Calculated properties

compound; space group; system; theory; result
Ag2Al2Te3S; C2; (101) surface; r2SCAN+rVV10; surface energy 0.47 J/m2
Co3NiAlSi3; P21; (104) surface, no spin; r²SCAN; work function 4.85 eV
Pd6AuHg9Te2; P-4m2; -; r2SCAN+rVV10; energy of formation -0.17 eV/atom
tetragonal Mg5B2; I4/mcm; -; r²SCAN; volume 17.3 Å³/atom
trigonal SnZrNiO6; P321; -; r2SCAN+U+rVV10; energy of formation -2.12 eV/atom
triclinic FeCoMg3S5; P1; -; r²SCAN; "largest atomic moment 3.26 μB; magnetisation 0.06 T; lead of parallel spins over the best other order -52 meV per magnetic atom"
orthorhombic TiHf2N4; Cmc21; -; r²SCAN; net moment 0.00 μB/atom
monoclinic CoBiSrSbO6; Pc; -; r2SCAN+U; net moment 0.00 μB/atom
orthorhombic Sn2CaO4; Imma; -; r²SCAN; energy of formation -2.07 eV/atom
monoclinic GaZn3N3; P2/m; -; r²SCAN; volume 11.6 Å³/atom
triclinic RuCu2O4; P-1; -; r²SCAN; volume 10.6 Å³/atom
trigonal ScF3; P-3m1; -; r²SCAN; net moment 0.00 μB/atom
hexagonal VTiSi4; P6422; -; r²SCAN; net moment 0.00 μB/atom
triclinic Pt2Ni3O7; P-1; -; r²SCAN; "density 8.52 g/cm³; energy above competing phases 159 meV/atom; cohesive energy 4.53 eV/atom"
Al4TaNb3O16; P2; -; HSE06; calculated band gap 4.26 eV
Zn3RuO5; Pmma; -; r2SCAN+U; "largest atomic moment 1.25 μB; magnetisation 0.00 T; lead of parallel spins over the best other order -38 meV per magnetic atom"
cubic Ru3WB; Pm-3m; -; r²SCAN; volume 13.0 Å³/atom
orthorhombic NiMnSc6; Amm2; -; r²SCAN; "density 3.78 g/cm³; energy above competing phases 33 meV/atom; cohesive energy 4.13 eV/atom; states at Fermi level 0.93 per eV per atom"
Mn2WGa; Fm-3m; -; r2SCAN+rVV10; energy of formation 0.00 eV/atom
MnFe3O2(PO4)2; P21/c; -; HSE06; mean altermagnetic splitting in HSE06 0.009 eV
SnGeSi2; P21/m; -; r²SCAN; volume 24.8 Å³/atom
NiTeO4; P21/c; start: HSE06; G₀W₀@HSE06; "band gap by G0W0 from HSE06 3.33 eV; least direct gap within one spin by G0W0 from HSE06 3.36 eV; splitting of the conduction edge between the spins by G0W0 from HSE06 0.00 eV; splitting of the valence edge between the spins by G0W0 from HSE06 0.00 eV"
monoclinic Pt3TiSb5; C2/m; -; r2SCAN+rVV10; energy of formation -0.45 eV/atom
orthorhombic AuF4; Fdd2; -; r2SCAN+rVV10; bulk modulus 38 GPa